We ran r2SCAN on Bi2Au5F21 (P-1) and found that its electron mass (at 16° from c) is 1.3 m_e, its electron mass (at 20° from b) is 3.7 m_e and its electron mass (at 13° from the normal to the bc plane) is 8.0 m_e.